Calculations on a Ga atom (bonded to 4 O; 3.36 Å from the defect) at an O vacancy (charge +2; the missing O was bonded to 1 In and 3 Zn; nearest metals Zn at 2.1 Å, In at 2.2 Å, Zn at 2.7 Å, Zn at 2.8 Å and Ga at 3.3 Å) in amorphous InGaZnO4 of low density (5.53 g/cm³) with HSE06 on r2SCAN geometries (remark: such values missed their lab check; a learned potential made the glass; the sign means little, as η is near 1) yield a gallium-71 quadrupolar coupling C_Q of -19.9 MHz.